Crystal	Space group	Functional	Formation energy [eV per atom]
Ca2NpHfN4	P2/m	r2SCAN	-1.65
monoclinic Cs$_2$RuI$_2$F$_4$	C2/m	r²SCAN+rVV10	-2.01
hexagonal Ta$_2$V$_3$Pt	P6$_3$/mmc	r2SCAN	-0.40
orthorhombic MnGaAlO$_4$	Cmcm	r²SCAN+U	-2.49
tetragonal GeSi$_2$P$_4$	P-42m	r2SCAN	-0.08
rhombohedral Tl$_2$CoGeO$_6$	R3	r²SCAN+U	-1.25
trigonal Cs$_3$MoCl$_6$	P-31c	r²SCAN+U+rVV10	-1.91
cubic double perovskite Sr$_2$InSbO$_6$	-	r2SCAN	-2.38